compound, space group, system, method, remark, result
defect complex of Cu_In and H near the interface of amorphous HfO2 on amorphous In2O3, -, "z = 3.2 Å into amorphous In2O3, with z = 0 at interface 1", hybrid DFT (HSE06), one site in one model; its depth differs with its charge; this method missed its lab check, "one third of the trace of the 63Cu hyperfine tensor A, atom with the most spin, charge state 0 -333.4 MHz"
gaseous SbMe2Ph, -, name: dimethyl(phenyl)antimony, ωB97M-V//ωB97X-D3(BJ), -, change in cation energy upon geometry optimization from the neutral structure -0.67 eV
amorphous ternary oxide containing gallium and zinc in a mole ratio of 5 to 1, -, "O atom (bonded to 3 Ga at 1.82 to 1.89 Å), sample 3, generated by quenching, no defect introduced", LAK on r2SCAN geometries, such values missed their lab check; a learned potential made the glass, nuclear quadrupole coupling constant C_Q of ¹⁷O 3.69 MHz
NiSi, Pnma, Sc atom occupying a Si lattice site (Sc_{Si}), PBEsol on r2SCAN geometries, not checked against measurements, solution energy of Sc relative to bulk Sc and bulk Si 0.36 eV
a-InGaZnO (In:Ga:Zn = 2:3:1), -, "O atom (bonded to 1 In and 2 Ga; 2.96 Å from the defect) at an O vacancy holding two H (charge +2; as one H on metal and a hydroxyl; the missing O was bonded to 1 In and 2 Ga; nearest metals Ga at 1.9 Å, In at 1.9 Å, Ga at 3.1 Å, Ga at 3.2 Å and Ga at 3.6 Å)", DFT (r2SCAN), such values missed their lab check; a learned potential made the glass; includes a lasting rearrangement of the glass, nuclear quadrupole coupling constant C_Q of ¹⁷O 5.73 MHz; η (EFG) 0.16
a-Al2O3/1L-MoS2 heterostructure, -, Al atom (bonded to 4 O at 1.71 to 1.86 Å; 1.7 Å from the defect's centre; 1.9 Å into the amorphous Al2O3 from the interface) at an O dangling bond (backed by two Al) (charge -1; 1.6 Å into the amorphous Al2O3 from the interface) in a stack, HSE06 on HSE06+D3(BJ) geometries, one small model of the interface, ground-state intrinsic atomic orbital (IAO) charge on the aluminum atom 1.30 e
transition state of the gas-phase protolysis Ti(CH3)2Cp2 + CH3OH → Ti(CH3O)(CH3)Cp2 + CH4, -, singlet-state reaction, ωB97X-D3(BJ), -, modulus of the imaginary frequency ω‡ 874 cm⁻¹; r_Ti–H (extra reactant–reactant bond) 2.07 Å; Ti-H MBO (additional reactant–reactant bond) 0.13; net Hirshfeld charge on the first reactant moiety 0.05 e
α-cristobalite SiO2(101) with 4.9 single silanols per nm², -, "reaction O-ZnMe* + NH3 → O-Zn(NH2)* + CH4 (co-reactant's ligand exchange; following O-H* + ZnMe2 → O-ZnMe* + CH4; the grafted Zn is bonded to one O of the surface), 1.63 nm² cell", transition-state theory on RPBE//r2SCAN+rVV10, r2SCAN+rVV10 missed its lab check on barriers, decadic logarithm of the unimolecular rate constant (s⁻¹) for reaction of the adsorbed complex at 300 °C 2.9; decadic logarithm of the unimolecular rate constant (s⁻¹) for reaction of the adsorbed complex at 400 °C 4.2
amorphous ternary oxide containing indium and zinc in a mole ratio of 1 to 1, -, "Zn atom (bonded to 4 O; 2.41 Å from the defect) at an O vacancy with one H 3.4 Å away (charge -1; as H on metal; the missing O was bonded to 3 In and 1 Zn; the metals nearest to the vacant site are Zn at 1.6 Å, In at 1.9 Å, In at 1.9 Å, In at 2.8 Å and In at 3.4 Å)", HSE06 on r2SCAN geometries, "such values missed their lab check; a learned potential made the glass; it may ionize in a larger cell; metals trap two of the electrons, and in HSE06 such forms are almost never as stable as charge +1", ⁶⁷Zn NQCC (C_Q) -19.9 MHz
bare InAs(110), -, "reaction NH3 → NH2* + H* (dissociative adsorption), 1.57 nm² cell", r2SCAN+rVV10, -, "ZPE correction to the activation barrier, relative to the adsorbed state -0.23 eV; ZPE correction to the apparent activation barrier, measured from the separated reactants -0.12 eV; zero-point correction to E_ads before reaction 0.11 eV; ΔE_ZPE of the product state, referenced to the separated reactants -0.08 eV"
OH-terminated amorphous HfO2 (6.7 OH nm⁻²), -, "C atom (bonded to 3 H and F) of intact adsorbed CH3F, surface concentration Γ = 0.84 nm⁻²", HSE06 ΔSCF on r2SCAN+rVV10 geometries, "its lab check passed, but had no case like this; one small patch, and a learned potential made the glass; less sure, as electrons probably drifted into a level that the hole pulls down", binding energy Eb of the carbon 1s level with respect to the vacuum level of the surface without adsorbates (calibrated to one measured line) 292.57 eV
"freestanding (100)-oriented HfO2 thin film 6 cation layers thick, cut from the ferroelectric orthorhombic Pca2_1 phase", -, "polarization ∥ c, clean 1 × 2 supercell (51 Å²), 1 Ce in place of Hf, outermost cation layer", one-shot HSE06 on r2SCAN+rVV10 orbitals and geometries, the same calculation in r2SCAN+rVV10 missed its lab check; includes a lasting rearrangement of the host, "Ce segregation energy relative to the film centre, negative when favourable -0.983 eV per Ce"
amorphous In-Zn oxide (In:Zn = 1:2), -, "O atom (bonded to 1 In and 3 Zn; 3.02 Å from the defect) at an O vacancy holding one H (charge -1; as H on metal; the missing O was bonded to 4 Zn; nearest metals Zn at 1.8 Å, Zn at 1.8 Å, Zn at 2.0 Å, Zn at 2.1 Å and Zn at 2.9 Å)", DFT (r2SCAN), "not checked against measurements; a learned potential made the glass; it may ionize in a larger cell; metals trap two of the electrons, and in HSE06 such forms are almost never as stable as charge +1; without the cell's charged background, about 0.2 eV higher per unit of positive charge; with the core hole its sign may differ", initial-state contribution to the O 1s binding energy shift from the average over O atoms in the defect-free film 0.35 eV; initial-state oxygen 1s core-electron binding energy minus that of the same atom without the defect 0.10 eV
α-Al2O3, -, "C-C pair (C_{O}–C_{O}), charge +1, spin 1/2, about C1 symmetry, nucleus: Al with 5 O at 1.83 to 2.06 Å and 1 C at 2.09 Å, 2.09 Å from the atom with the most spin", hybrid DFT (HSE06), the isotropic part lacks core polarization, ²⁷Al Fermi contact coupling A_iso 135 MHz; axial part b of the aluminum-27 hyperfine interaction (A∥ = A_iso + 2b) 10.9 MHz
amorphous ternary oxide containing gallium and zinc in a mole ratio of 1 to 1, -, "O atom (neighbours Ga at 1.90 Å (which has 4 O), Zn at 1.99 Å (4 O), Zn at 2.15 Å (5 O), Zn at 2.21 Å (4 O); 2.55 Å from the defect) at an O vacancy (charge 0; the missing O was bonded to 2 Ga and 1 Zn; nearest metals Zn at 1.5 Å, Ga at 1.6 Å, Ga at 2.5 Å, Zn at 3.0 Å and Ga at 3.3 Å)", DFT (r2SCAN), not checked against measurements; a learned potential made the glass; with the core hole its sign may differ, initial-state contribution to the O 1s binding energy shift from the average over O atoms in the defect-free film 0.38 eV; initial-state oxygen 1s core-electron binding energy minus that of the same atom without the defect 0.64 eV
4H-SiC, P63mc, "Be on Si's site next to vanadium (V, which isn't a vacancy) on Si's site, 4H polytype, charge -2, spin 1/2, on the hexagonal site of Si and the quasi-cubic site of Si, about Cs symmetry", hybrid DFT (HSE06), -, total net spin on beryllium atoms -0.01 electrons; total net spin on carbon atoms -0.10 electrons; total net spin on silicon atoms 0.05 electrons; total net spin on vanadium atoms 1.05 electrons